Computed values

| compound | space group | system | theory | remark | result |
|---|---|---|---|---|---|
| TaSnPtS6 | P1 | Nb substituting for Ta, 1 in 4 | r²SCAN+rVV10 | doubtful: the cells may differ in a second way, such as a distortion that only some of them made, so their differences needn't come from the stated change | DOS near EF (about ±0.4 eV) 0.230 states/eV per atom |
| CsRhSe₂ | P-3m1 | (11-20) facet, 9.7 Å film | r²SCAN | - | surface energy σ 0.47 J m-2 |